Computed values

* MoC3OS2Cl7 (space group Pc): r2SCAN+U+rVV10 field gradient Vzz (Mo) 17.6 ×10²¹ V/m², field gradient's asymmetry (Mo) 0.14, quadrupole coupling size (Mo) 9.37 MHz, highest NQR line (Mo) 2.80 MHz, field gradient Vzz (O) -1.49 ×10²¹ V/m², field gradient's asymmetry (O) 0.43
* infinite-layer SrFeO2 (space group P4/mmm): r2SCAN+U shifted to the HSE06 gap refractive index at 589 nm (across c) 2.20, refractive index at 589 nm (along c) 2.79
* intermetallic BaPd2GaSn (space group P4/nmm): r2SCAN meta-GGA colour CIELAB (L*) 86, colour CIELAB (a*) -5, colour CIELAB (b*) 19, colour CIELAB (C*) 20
* YCoNiGe2 (yttrium cobalt nickel germanide) (space group I-4m2): r2SCAN meta-GGA bulk modulus 126 GPa
* intermetallic Pd2ZnIn (space group P4/mmm): r2SCAN meta-GGA colour CIELAB (L*) 74, colour CIELAB (a*) 10, colour CIELAB (b*) 8, colour CIELAB (C*) 13
* intermetallic ScMg (space group Pmmn): r2SCAN meta-GGA mean Bader charge (Sc) 0.42 e, mean Bader charge (Mg) -0.42 e
* W3Al2Si4 (tungsten aluminum silicide) (space group C2): r2SCAN meta-GGA elastic constant (C44) 150 GPa, elastic constant (C55) 131 GPa, elastic constant (C66) 172 GPa, elastic constant (C15) 2.1 GPa, elastic constant (C25) -1.5 GPa, elastic constant (C35) 3.3 GPa
* Fe3N (iron nitride) (space group C222_1): r2SCAN meta-GGA unscreened plasma energy of free electrons 2.42 eV, least unscreened plasma energy over polarisations 2.25 eV, lowest plasmon 12.72 eV, sunlight absorbed by an opaque piece 44 %, daylight through a 10 nm film 21 %, width of hyperbolic range 0.00 eV
* LiLa2CrO6 (lithium lanthanum chromium oxide) (space group P-1): r2SCAN+U electron mass (at 4° from [110]) 5.3 m_e, electron mass (at 4° from [1−10]) 6.9 m_e
* Sr2La4As3N2 (space group I4/mmm): r2SCAN+rVV10 reflectance (450 nm) 35 %, reflectance (550 nm) 29 %, reflectance (633 nm) 31 %, reflectance (650 nm) 31 %
* Na2CuNbS4 (sodium copper niobium sulfide) (space group P-42m): r2SCAN+rVV10 quadrupole coupling size (Cu) 6.93 MHz, highest NQR line (Cu) 3.46 MHz, field gradient Vzz (Nb) -5.65 ×10²¹ V/m², field gradient's asymmetry (Nb) 0.00, quadrupole coupling size (Nb) 43.7 MHz, highest NQR line (Nb) 7.28 MHz
* CuAsF6 (space group Fm-3m): r2SCAN meta-GGA interband ε2 (3 eV) 0.11, interband ε2 (5 eV) 0.32
* intermetallic MnPt4Cu4 (space group I4/mmm): r2SCAN meta-GGA nearest neighbours (Mn–Pt) 2.58 Å, nearest neighbours (Pt–Cu) 2.64 Å
* LiNbO2 (lithium niobium oxide) (space group R3m): r2SCAN meta-GGA bulk over shear modulus 1.95, longitudinal sound speed 6.93 km/s, transverse sound speed 3.83 km/s, mean sound speed 4.26 km/s, Debye temperature 597 K, minimum lattice thermal conductivity 1.8 W/(m K)
* Sc6Zn2CN (space group Fm-3m): r2SCAN meta-GGA bulk modulus 106 GPa
* intermetallic Ta2W3Mo2 (space group R-3m): r2SCAN meta-GGA quadrupole coupling size (Mo) 0.177 MHz, highest NQR line (Mo) 0.053 MHz
* C22H10N8PtS8 (space group P-1): r2SCAN+rVV10 electron mass (along [1−10]) 3.8 m_e
* Lu3O2F5 (space group Pnma): r2SCAN meta-GGA mean Bader charge (Lu) 2.30 e, mean Bader charge (O) -1.40 e, mean Bader charge (F) -0.82 e
* β-NaFeO2-type MgSnN2: r2SCAN shifted to the HSE06 gap calculated onset above band gap 0.06 eV, onset of direct absorption at 10 per μm 3.16 eV, direct absorption at 589 nm 0.00 per μm, efficiency of an ideal solar cell 0.5 μm thick by direct absorption 15.5 %
* Sr2AmOsO6 (strontium americium osmium oxide) (space group P2_1/c): r2SCAN meta-GGA electrons per atom (filled shells, Am 6d) 1.4, band centre from the Fermi level (filled shells, Am 6d) -4.75 eV, electrons per atom (filled shells, Am 5f) 6.2, band centre from the Fermi level (filled shells, Am 5f) -1.10 eV, electrons per atom (filled shells, Os 5d) 5.3, band centre from the Fermi level (filled shells, Os 5d) -4.73 eV
* intermetallic Y2RuGa2 (space group C2/m): r2SCAN meta-GGA unscreened plasma energy of free electrons 2.45 eV, least unscreened plasma energy over polarisations 2.22 eV, lowest plasmon 14.19 eV, plasmonic quality −ε1/ε2 at 633 nm 0.14, sunlight absorbed by an opaque piece 45 %, daylight through a 10 nm film 30 %
* Co2FeSi (space group Fm-3m): HSE06 hybrid DFT calculated band gap 0.00 eV
* K2Tl12O7 (potassium thallium oxide) (space group P-3): r2SCAN+rVV10 electrons per atom (filled shells, K 3p) 5.9, band centre from the valence band top (filled shells, K 3p) -13.71 eV, electrons per atom (filled shells, Tl 6s) 1.6, band centre from the valence band top (filled shells, Tl 6s) -4.33 eV, electrons per atom (filled shells, Tl 6p) 1.0, band centre from the valence band top (filled shells, Tl 6p) -2.96 eV
* La2GdO3 (lanthanum gadolinium oxide) (space group P-3m1): r2SCAN meta-GGA volume 16.2 Å³/atom